SrIrCuAl5 in Imm2 by r2SCAN => mean Sr Bader volume 18.9 Å³, mean Ir Bader volume 40.1 Å³, mean Cu Bader volume 28.5 Å³, mean Al Bader volume 11.9 Å³
Zr2Co3Ga4 in Fmmm by r2SCAN => mean Zr Bader volume 14.5 Å³, mean Co Bader volume 13.3 Å³, mean Ga Bader volume 16.1 Å³
NiAu3Sn6 in P21/c by r2SCAN => mean Ni Bader volume 14.4 Å³, mean Au Bader volume 24.4 Å³, mean Sn Bader volume 22.7 Å³
La3Y2NpN6 in C2/m by r2SCAN => mean La Bader volume 19.6 Å³, mean Y Bader volume 13.7 Å³, mean Np Bader volume 17.4 Å³, mean N Bader volume 15.7 Å³
K2Cu3RuF12 in R-3m by r2SCAN+U => mean K Bader volume 23.5 Å³, mean Cu Bader volume 9.1 Å³, mean Ru Bader volume 10.6 Å³, mean F Bader volume 15.0 Å³
FeCoRh in I4mm by r2SCAN => mean Fe Bader volume 10.4 Å³, mean Co Bader volume 11.2 Å³, mean Rh Bader volume 15.9 Å³
InZr4Te8 in R-3m by r2SCAN+rVV10 => mean In Bader volume 24.2 Å³, mean Zr Bader volume 15.3 Å³, mean Te Bader volume 42.1 Å³
HfCu6Al in Pmm2 by r2SCAN => mean Hf Bader volume 13.1 Å³, mean Cu Bader volume 13.9 Å³, mean Al Bader volume 7.6 Å³
Te2O3F2 in P-1 by r2SCAN+rVV10 => mean Te Bader volume 15.6 Å³, mean O Bader volume 13.6 Å³, mean F Bader volume 13.6 Å³
TlP3O9 in Cc by r2SCAN => mean Tl Bader volume 15.2 Å³, mean P Bader volume 2.9 Å³, mean O Bader volume 16.7 Å³
Sn(SeO3)2 in P21/c by r2SCAN => mean Sn Bader volume 9.9 Å³, mean Se Bader volume 15.9 Å³, mean O Bader volume 15.6 Å³
KRuRhAs2 in I-4m2 by r2SCAN => mean K Bader volume 21.0 Å³, mean Ru Bader volume 18.7 Å³, mean Rh Bader volume 18.9 Å³, mean As Bader volume 25.0 Å³